PET-MAD-S 1.6 (machine-learned potential) predicts that LuTlPo2 in #166 has a Hill-averaged shear modulus G_H of 17.16 GPa, a Young's modulus E in the Hill approximation of 42.66 GPa, an elastic stiffness c11 of 56.70 GPa, an elastic stiffness c12 of 12.70 GPa, an elastic stiffness c13 of 18.65 GPa and an elastic stiffness c33 of 37.85 GPa.
PET-OMat-S (machine-learned potential) predicts that Ti4Tl3InSn4 in #8 has a Hill-averaged shear modulus G_H of 20.06 GPa, a Young's modulus E in the Hill approximation of 53.92 GPa, a max. Γ phonon freq. (computed cell) of 206.0 cm^-1, a polycrystalline Poisson's ratio ν (Hill average) of 0.344, a longitudinal sound velocity v_l (polycrystalline) of 3.106 km s⁻¹ and a polycrystalline shear wave velocity of 1.515 km s⁻¹.
MACE-MPA-0 (machine-learned potential) predicts that K2AgAuTe2 in #187 has a Hill-averaged shear modulus G_H of 12.12 GPa, a Young's modulus E in the Hill approximation of 31.01 GPa, an elastic stiffness c11 of 70.14 GPa, an elastic stiffness c12 of 36.83 GPa, an elastic stiffness c13 of 5.80 GPa and an elastic stiffness c33 of 22.21 GPa.
PET-MAD-S 1.6 (machine-learned potential) predicts that Cu4ZnCdSn2S8 in #5 has a Hill-averaged shear modulus G_H of 25.65 GPa, a Young's modulus E in the Hill approximation of 68.58 GPa, a max. Γ phonon freq. (computed cell) of 329.1 cm^-1, an energy of mixing ΔE_mix (reference states: Cu2ZnSnS4 and Cu2CdSnS4, both in space group I-4) of 3.777 meV per atom, a polycrystalline Poisson's ratio ν (Hill average) of 0.337 and a longitudinal sound velocity v_l (polycrystalline) of 4.721 km s⁻¹.
PET-OMAD-S (machine-learned potential) gives W6Nb3Mo3Pt4 in #42 a Hill-averaged shear modulus G_H of 74.37 GPa, a Young's modulus E in the Hill approximation of 203.8 GPa, a max. Γ phonon freq. (computed cell) of 231.5 cm^-1, an energy of mixing ΔE_mix (reference states: W3Mo3Pt2 and W3Nb3Pt2, both in space group P-4m2) of -3.499 meV per atom, a polycrystalline Poisson's ratio ν (Hill average) of 0.370 and a longitudinal sound velocity v_l (polycrystalline) of 4.716 km s⁻¹.
SevenNet-l3i5 (machine-learned potential) predicts that La4InGa3O12 in #2 has a Hill-averaged shear modulus G_H of 65.66 GPa, a Young's modulus E in the Hill approximation of 171.9 GPa, a max. Γ phonon freq. (computed cell) of 625.8 cm^-1, an energy of mixing ΔE_mix (reference states: LaInO3 and LaGaO3, both in space group Pnma) of 14.05 meV per atom, a polycrystalline Poisson's ratio ν (Hill average) of 0.309 and a longitudinal sound velocity v_l (polycrystalline) of 5.856 km s⁻¹.
DFT (LDA) predicts that Li4BaSrO4 in C2/m has a Hill-averaged shear modulus G_H of 31.08 GPa, a Young's modulus E in the Hill approximation of 81.74 GPa, a polycrystalline Poisson's ratio ν (Hill average) of 0.315, a longitudinal sound velocity v_l (polycrystalline) of 5.223 km s⁻¹, a polycrystalline shear wave velocity of 2.714 km s⁻¹ and a θ_D from elastic constants of 390.0 K.
SevenNet-l3i5+D3(BJ) (machine-learned potential) gives Rb2LiRhBr6 in #164 a Hill-averaged shear modulus G_H of 4.28 GPa, a Young's modulus E in the Hill approximation of 11.73 GPa, an elastic stiffness c11 of 29.51 GPa, an elastic stiffness c12 of 12.21 GPa, an elastic stiffness c13 of 5.45 GPa and an elastic stiffness c33 of 29.83 GPa.
PET-OMat-S+D3(BJ) (machine-learned potential) predicts that Ba4SnGeBi4 in #8 has a Hill-averaged shear modulus G_H of 12.23 GPa, a Young's modulus E in the Hill approximation of 32.37 GPa, a max. Γ phonon freq. (computed cell) of 158.6 cm^-1, an energy of mixing ΔE_mix (reference states: Ba2GeBi2 and Ba2SnBi2, both in space group C2/m) of 1.807 meV per atom, a polycrystalline Poisson's ratio ν (Hill average) of 0.323 and a longitudinal sound velocity v_l (polycrystalline) of 2.592 km s⁻¹.
MACE-MPA-0 (machine-learned potential) gives Sr4Al2Ge2AsP in #6 a Hill-averaged shear modulus G_H of 16.91 GPa, a Young's modulus E in the Hill approximation of 43.52 GPa, a max. Γ phonon freq. (computed cell) of 429.2 cm^-1, an energy of mixing ΔE_mix (reference states: Sr2AlGeP and Sr2AlGeAs, both in space group P21/m) of 1.250 meV per atom, a polycrystalline Poisson's ratio ν (Hill average) of 0.287 and a longitudinal sound velocity v_l (polycrystalline) of 3.913 km s⁻¹.
MACE-MPA-0 (machine-learned potential) predicts that NbV2 in P63/mmc has a Hill-averaged shear modulus G_H of 68.70 GPa, a Young's modulus E in the Hill approximation of 183.3 GPa, an elastic stiffness c11 of 288.2 GPa, an elastic stiffness c12 of 140.6 GPa, an elastic stiffness c13 of 135.2 GPa and an elastic stiffness c33 of 263.6 GPa.
DFT-r2SCAN predicts that Li2ZnCdAs2 in #115 has a Hill-averaged shear modulus G_H of 39.16 GPa, a Young's modulus E in the Hill approximation of 95.31 GPa, an elastic stiffness c11 of 110.2 GPa, an elastic stiffness c12 of 24.68 GPa, an elastic stiffness c13 of 33.34 GPa and an elastic stiffness c33 of 101.9 GPa.
PET-MAD-S 1.6 (machine-learned potential) gives Mg3Hf2TaN6 in #12 a Hill-averaged shear modulus G_H of 145.1 GPa, a Young's modulus E in the Hill approximation of 349.8 GPa, a polycrystalline Poisson's ratio ν (Hill average) of 0.206, a longitudinal sound velocity v_l (polycrystalline) of 6.667 km s⁻¹, a polycrystalline shear wave velocity of 4.058 km s⁻¹ and a θ_D from elastic constants of 601.7 K.
DFT-r2SCAN gives CdPbS2 in #12 a Hill-averaged shear modulus G_H of 28.33 GPa, a Young's modulus E in the Hill approximation of 74.19 GPa, a polycrystalline Poisson's ratio ν (Hill average) of 0.309, a longitudinal sound velocity v_l (polycrystalline) of 3.886 km s⁻¹, a polycrystalline shear wave velocity of 2.043 km s⁻¹ and a θ_D from elastic constants of 237.6 K.
PET-OMat-S (machine-learned potential) predicts that ZrTi3Nb2Sb2 in #107 has a Hill-averaged shear modulus G_H of 49.16 GPa, a Young's modulus E in the Hill approximation of 129.8 GPa, a max. Γ phonon freq. (computed cell) of 233.5 cm^-1, an energy of mixing ΔE_mix (reference states: Ti2NbSb and Zr2NbSb, both in space group P4/mmm) of 22.87 meV per atom, a polycrystalline Poisson's ratio ν (Hill average) of 0.320 and a longitudinal sound velocity v_l (polycrystalline) of 5.073 km s⁻¹.
MACE-MPA-0 (machine-learned potential) gives Ta5V2C7 in #166 a Hill-averaged shear modulus G_H of 201.0 GPa, a Young's modulus E in the Hill approximation of 503.4 GPa, an elastic stiffness c11 of 601.4 GPa, an elastic stiffness c12 of 194.8 GPa, an elastic stiffness c13 of 224.9 GPa and an elastic stiffness c33 of 559.1 GPa.
MACE-MPA-0 (machine-learned potential) predicts that In4HfSn2O12 in #1 has a Hill-averaged shear modulus G_H of 63.08 GPa, a Young's modulus E in the Hill approximation of 168.2 GPa, a max. Γ phonon freq. (computed cell) of 666.7 cm^-1, an energy of mixing ΔE_mix (reference states: In4Sn3O12 and In4Hf3O12, both in space group P1) of 1.887 meV per atom, a polycrystalline Poisson's ratio ν (Hill average) of 0.333 and a longitudinal sound velocity v_l (polycrystalline) of 5.832 km s⁻¹.
PET-OMat-S (machine-learned potential) predicts that PdPt5CoAl2 in Fmm2 has a Hill-averaged shear modulus G_H of 61.83 GPa, a Young's modulus E in the Hill approximation of 167.5 GPa, a max. Γ phonon freq. (computed cell) of 320.3 cm^-1, an energy of mixing ΔE_mix (reference states: Pd6CoAl2 and Pt6CoAl2, both in space group Fmmm) of 0.415 meV per atom, a polycrystalline Poisson's ratio ν (Hill average) of 0.354 and a longitudinal sound velocity v_l (polycrystalline) of 4.259 km s⁻¹.
MACE-MPA-0 (machine-learned potential) gives Ni2Co5CuAl8 in #38 a Hill-averaged shear modulus G_H of 87.92 GPa, a Young's modulus E in the Hill approximation of 225.9 GPa, a max. Γ phonon freq. (computed cell) of 357.6 cm^-1, an energy of mixing ΔE_mix (reference states: NiCu3Al4 and NiCo3Al4, both in space group Cmmm) of -4.997 meV per atom, a polycrystalline Poisson's ratio ν (Hill average) of 0.285 and a longitudinal sound velocity v_l (polycrystalline) of 6.946 km s⁻¹.
MACE-MPA-0 (machine-learned potential) predicts that Sc5Sb3S in #193 has a Hill-averaged shear modulus G_H of 43.42 GPa, a Young's modulus E in the Hill approximation of 111.6 GPa, an elastic stiffness c11 of 164.8 GPa, an elastic stiffness c12 of 68.65 GPa, an elastic stiffness c13 of 51.85 GPa and an elastic stiffness c33 of 119.9 GPa.
PET-MAD-S 1.6 (machine-learned potential) predicts that LiNbOsSn in #216 has a Hill-averaged shear modulus G_H of 57.37 GPa, a Young's modulus E in the Hill approximation of 154.1 GPa, an elastic stiffness c11 of 216.4 GPa, an elastic stiffness c12 of 137.4 GPa, an elastic stiffness c44 of 73.68 GPa and a polycrystalline Poisson's ratio ν (Hill average) of 0.343.
SevenNet-l3i5 (machine-learned potential) gives La4Ni4FeRu3Al8 in I-42m a Hill-averaged shear modulus G_H of 25.14 GPa, a Young's modulus E in the Hill approximation of 69.44 GPa, a max. Γ phonon freq. (computed cell) of 351.9 cm^-1, an energy of mixing ΔE_mix (reference states: LaNiRuAl2 and LaNiFeAl2, both in space group P4/nmm) of 7.198 meV per atom, a polycrystalline Poisson's ratio ν (Hill average) of 0.381 and a longitudinal sound velocity v_l (polycrystalline) of 4.562 km s⁻¹.
PET-OMAD-S (machine-learned potential) gives BaInP in #129 a Hill-averaged shear modulus G_H of 18.27 GPa, a Young's modulus E in the Hill approximation of 46.00 GPa, an elastic stiffness c11 of 55.87 GPa, an elastic stiffness c12 of 32.79 GPa, an elastic stiffness c13 of 5.42 GPa and an elastic stiffness c33 of 87.19 GPa.
AM05 gives Cs2GeCl4Br2 in #139 a Hill-averaged shear modulus G_H of 5.75 GPa, a Young's modulus E in the Hill approximation of 14.49 GPa, an elastic stiffness c11 of 20.01 GPa, an elastic stiffness c12 of 5.21 GPa and an elastic stiffness c13 of 6.70 GPa.
DFT-HSE06 predicts that SrPo in #225 has a Hill-averaged shear modulus G_H of 18.98 GPa, a Young's modulus E in the Hill approximation of 47.61 GPa, an elastic stiffness c11 of 73.31 GPa, an elastic stiffness c12 of 11.74 GPa, an elastic stiffness c44 of 13.59 GPa and a polycrystalline Poisson's ratio ν (Hill average) of 0.254.
EAM (force field) gives Ta2WMo in #123 a Hill-averaged shear modulus G_H of 94.74 GPa, a Young's modulus E in the Hill approximation of 249.8 GPa, an elastic stiffness c11 of 330.9 GPa, an elastic stiffness c12 of 177.2 GPa, an elastic stiffness c13 of 178.4 GPa and an elastic stiffness c33 of 333.1 GPa.
PET-MAD-S 1.6 (machine-learned potential) predicts that Mg2Sn5 in #127 has a Hill-averaged shear modulus G_H of 14.27 GPa, a Young's modulus E in the Hill approximation of 38.92 GPa, an elastic stiffness c11 of 64.16 GPa, an elastic stiffness c12 of 48.18 GPa, an elastic stiffness c13 of 28.17 GPa and an elastic stiffness c33 of 90.29 GPa.
PET-OMAD-S+D3(BJ) (machine-learned potential) predicts that Al2SnSe in I-42d has a Hill-averaged shear modulus G_H of 22.98 GPa, a Young's modulus E in the Hill approximation of 60.36 GPa, an elastic stiffness c11 of 73.36 GPa, an elastic stiffness c12 of 46.29 GPa, an elastic stiffness c13 of 42.31 GPa and an elastic stiffness c33 of 76.48 GPa.
MACE-MPA-0 (machine-learned potential) gives Ni3PdCu in #63 a Hill-averaged shear modulus G_H of 75.14 GPa, a Young's modulus E in the Hill approximation of 196.8 GPa, a max. Γ phonon freq. (computed cell) of 240.9 cm^-1, an energy of mixing ΔE_mix (reference states: Pd4Cu and Ni4Cu, both in space group I4/mmm) of 39.75 meV per atom, a polycrystalline Poisson's ratio ν (Hill average) of 0.310 and a longitudinal sound velocity v_l (polycrystalline) of 5.358 km s⁻¹.
PET-OMAD-S (machine-learned potential) predicts that In3GaAl8As12 in Cm has a Hill-averaged shear modulus G_H of 32.17 GPa, a Young's modulus E in the Hill approximation of 82.47 GPa, a max. Γ phonon freq. (computed cell) of 350.6 cm^-1, an energy of mixing ΔE_mix (reference states: InAl2As3 and GaAl2As3, both in space group Imm2) of 1.907 meV per atom, a polycrystalline Poisson's ratio ν (Hill average) of 0.282 and an empirically estimated Vickers hardness of 4.858 GPa.
MACE-MPA-0 (machine-learned potential) gives ZrRuNiIn in F-43m a Hill-averaged shear modulus G_H of 39.07 GPa, a Young's modulus E in the Hill approximation of 107.7 GPa, an elastic stiffness c11 of 169.2 GPa, an elastic stiffness c12 of 136.6 GPa, an elastic stiffness c44 of 69.17 GPa and a polycrystalline Poisson's ratio ν (Hill average) of 0.378.
WC gives HgZnSn2Sb4 in I-4 a Hill-averaged shear modulus G_H of 20.09 GPa, a Young's modulus E in the Hill approximation of 52.79 GPa, an elastic stiffness c11 of 64.90 GPa, an elastic stiffness c12 of 38.26 GPa and an elastic stiffness c13 of 38.41 GPa.